Simulation summary

* BaSrZnP2 (Cmc21): PET-OMat-S (machine-learned potential) shear modulus (Hill average) 19.69 GPa, Young's modulus (Hill average) 49.72 GPa, Poisson's ratio (Hill average) 0.262, longitudinal speed of sound in a polycrystal 3.788 km/s, transverse speed of sound in a polycrystal 2.150 km/s, elastic Debye temperature 235.9 K